Calculated properties

InGa3Sb4 (space group P-43m) by LDA → mixing energy relative to InSb and GaSb in the F-43m structure 12.06 meV per atom
CuAu-ordered GaInSb2 by SCAN (remark: doubtful: it includes the strain energy of another functional's geometry) → mixing energy relative to InSb and GaSb in the F-43m structure 16.04 meV per atom